Simulation summary

With DD-PBE0 on HSE06 geometries, we obtain for interstitial N in wurtzite AlN (P63mc) (charge 0, spin 1/2, about Cs symmetry, nucleus: Al with 4 N at 1.84 to 1.87 Å, 1.84 Å from the atom with the most spin) a ²⁷Al nuclear quadrupole coupling constant (NQCC) of 5.51 MHz and an integrated spin magnetization in the atom's Voronoi volume of 0.009 electrons. Calculations on the O self-interstitial in alpha-alumina (R-3c, #167) (charge +1, spin 1/2, about C1 symmetry, nucleus: Al with 6 O at 1.75 to 1.94 Å, 1.76 Å from the atom with the most spin) with DD-PBE0 on HSE06 geometries yield a ²⁷Al nuclear quadrupole coupling constant (NQCC) of -12.1 MHz and an integrated spin magnetization in the atom's Voronoi volume of -0.007 electrons.